First-principles data

crystal; symmetry; case; functional; remark; result
a C dangling bond (backed by three Si) near the interface of SiO2 on the polar faces of 4H-SiC; -; 0.8 Å into the 4H-SiC from interface 2, the C face, (000-1), of 4H-SiC against SiO2, total charge 0, reaction: C• + HF → C-F + H; HISS + transition-state theory with a kT/h prefactor; "one path at one site in one model; not checked against measurements"; "log10 of the zero-point-corrected forward rate per second (at 125 °C) -23.7; log10 of the zero-point-corrected forward rate per second (at 400 °C) -8.5; log10 of the zero-point-corrected reverse rate per second (at 125 °C) -1.1; log10 of the zero-point-corrected reverse rate per second (at 400 °C) 4.8"
amorphous In-Ga-Zn-O (In:Ga:Zn = 1:4:1); -; "O atom (neighbours Ga at 1.83 Å (which has 4 O), Zn at 1.95 Å (4 O), Ga at 1.96 Å (3 O); 2.96 Å from the defect) at an O vacancy holding one H (charge -1; as H on metal; the missing O was bonded to 1 In and 2 Ga; nearest metals Ga at 1.5 Å, In at 1.6 Å, Ga at 2.3 Å, Ga at 3.3 Å and Zn at 3.6 Å)"; LAK on r2SCAN geometries; "such values missed their lab check; a learned potential made the glass; metals trap two of the electrons, and in HSE06 such forms are almost never as stable as charge +1"; "quadrupole coupling C_Q of ¹⁷O 5.90 MHz; field-gradient asymmetry η 0.50"
intermediate of the gas-phase ligand exchange WOCl4 + Al(N(CH3)2)3 → WO(N(CH3)2)Cl3 + Al(N(CH3)2)2Cl; -; total spin 0, having both the existing and the new bonds; ωB97X-D3(BJ) (ωB97X-V for some structures); -; entropy at 298 K and 1 bar relative to the separated reactants -195.5 J/(mol K)
Pd7Ga3; C2/m; r2SCAN structure, axes b < c < a; r2SCAN with spin–orbit coupling + Boltzmann transport with a constant mean free path; "the same calculation in r2SCAN missed its lab check; so anisotropic that a polycrystal's value can lie far from the mean"; "apparent carrier density from the size of the mean Hall coefficient at 295 K 15.8 ×10²² cm⁻³; Hall mobility at 295 K per nm of mean free path 0.205 cm²/(V s)"
hydroxylated wurtzite ZnO(0001) (5.6 bridging OH/nm²); -; inhibitor layer of (dimethylamino)trimethylsilane (bound by SiMe3(NMe2) + H* → SiC3H9* + C2H7N), in-plane cell area 1.44 nm²; rev-vdW-DF2//r2SCAN+rVV10; "r2SCAN+rVV10 missed its lab check on layers' densities and losses; this layer may not form"; "reaction energy per added molecule (from 0 to 0.7 per nm²) -0.89 eV; reaction energy per added molecule (from 0.7 to 1.4 per nm²) -0.93 eV; reaction energy per added molecule (from 1.4 to 2.1 per nm²) -1.01 eV; reaction energy per added molecule (from 2.1 to 2.8 per nm²) -1.08 eV; reaction energy per added molecule (from 2.8 to 3.5 per nm²) 0.91 eV"
N at O's lattice site in an m-HfO2(001) stack between TaN(001) electrodes; -; site in the monoclinic-phase HfO2 film with 3 Hf bonds, 8.9 Å from the electrode's outermost plane at interface 1, 7.5×10¹³ cm⁻²; r2SCAN meta-GGA; "one site in one model; not checked against measurements"; formation energy at the electrode's Fermi level (against N2 molecules and O2 molecules) 2.91 eV
molybdenum; Im-3m; vacancy-mediated jump of one Sn solute atom into an adjacent vacant Mo site, hop length 2.73 Å, hop vector (0.5, 0.5, 0.5) in units of the lattice vectors a, b, c; r2SCAN + a wind-force scattering model; "this method missed its lab check; its sign is often wrong in transition metals"; electron-wind coefficient K, the wind's effective charge times the resistivity (negative if pushed along the electron flow) (current along the jump) 58 μΩ cm
the reaction CH3CHCH* → CH3CCH* + H* on Si-terminated IrSi(011) (axes b < a < c); -; -; rev-vdW-DF2; not checked against measurements; reaction energy (each species adsorbed separately) 0.09 eV
bare amorphous InGaZnO4; -; "surface O atom (bonded to Ga and In, and to In of the adsorbate; 0.8 Å below the adsorbate-free surface's top heavy atom; one of 2 alike) beside reacted InEt3 (split into C4H10In (on O) and C2H5 (on In)), coverage 0.86 per nm²"; r2SCAN on r2SCAN+rVV10 geometries; "one small patch, and a learned potential made the glass; other products may be lower"; "Bader charge of O (ground state) -1.27 e; Bader charge of O (with the core hole, counting its charge) -0.78 e; range of the initial-state O 1s shifts over the like atoms (highest less lowest) 0.13 eV"
copper dialuminide; I4/mcm; -; PBEsol on rescaled r2SCAN geometries; not checked against measurements; bulk ballistic conductance per area at 300 K (along [010]) 0.954 ×10¹⁵ S/m²
amorphous In-Ga-Zn-O (In:Ga:Zn = 1:1:2); -; "In atom (neighbours O at 2.03, 2.05, 2.06, 2.17 and 2.37 Å; nearest metal Zn at 3.23 Å; 3.92 Å from the defect) at an O vacancy (charge +1; the missing O was bonded to 1 In, 1 Ga and 2 Zn; nearest metals Zn at 2.2 Å, Ga at 2.3 Å, In at 2.5 Å, Zn at 2.7 Å and Zn at 2.9 Å)"; HSE06 on r2SCAN geometries; "not checked against measurements; a learned potential made the glass; this method's Ga and In couplings were 30 to 70% too small in two measured radicals; the isotropic part lacks core polarization; this form is never the stable one in HSE06"; "isotropic ¹¹⁵In hyperfine coupling 57.5 MHz; principal ¹¹⁵In hyperfine value (smallest in size) 56.6 MHz; principal ¹¹⁵In hyperfine value (middle in size) 56.9 MHz; principal ¹¹⁵In hyperfine value (largest in size) 59.0 MHz"
a-SiO2 (4.1 OH/nm²); -; "Hf atom (in a molecule with no bond to the surface; bonded to 2 Cl and 10 C) of intact adsorbed HfCp2Cl2, surface concentration Γ = 0.69 nm⁻²"; HSE06 ΔSCF on r2SCAN+rVV10 geometries; "its lab check passed, but had no case like this; one small patch, and a learned potential made the glass; the surface is metastable, as it has a lower form; its calibration, in a metal, may not carry over; less sure for a transition metal in a compound"; core-level Hf 4f7/2 binding energy (from the vacuum level of the adsorbate-free surface, calibrated to one measured line) 21.82 eV
perovskite modification of NdAlO3; -; space group R-3c, zero stress, pseudocubic axes with a ≤ b ≤ c; PBEsol on r2SCAN+rVV10 geometries; "this method missed its lab check; functionals give different space groups"; "optical permittivity along a 4.62; optical permittivity along b 4.62; optical permittivity along c 4.62"
amorphous oxide of Ga and Zn in the atomic ratio 1:5; -; "Zn atom (bonded to 3 O; to 4 O without the defect; 2.63 Å from the defect) at an O vacancy holding one H (charge +1; as H on metal; the missing O was bonded to 1 Ga and 2 Zn; nearest metals Ga at 1.9 Å, Zn at 2.0 Å, Zn at 2.6 Å, Zn at 2.8 Å and Zn at 2.9 Å)"; LAK on r2SCAN geometries; "such values missed their lab check; a learned potential made the glass; includes a lasting rearrangement of the glass"; quadrupole coupling C_Q of ⁶⁷Zn 52.6 MHz
PtTiSi; Pnma; r²SCAN geometry, b < a < c setting; HSE06 + Boltzmann transport with a constant mean free path; the same calculation in r2SCAN missed its lab check; "apparent carrier density from the size of the mean Hall coefficient at 295 K 0.0857 ×10²² cm⁻³; Hall mobility at 295 K per nm of mean free path 5.28 cm²/(V s)"
In_Si in NbSi2(10-12) (Si-terminated, top-plane site); -; -; RPBE on rescaled rev-vdW-DF2 geometries; the same calculation in rev-vdW-DF2 missed its lab check on pure metals; "substitution energy (In taken from gaseous InH3 minus 3/2 H2, Si returned to solid Si) -1.14 eV; segregation energy (from the like site 4.1 Å deep, negative if this site is favored) -1.44 eV"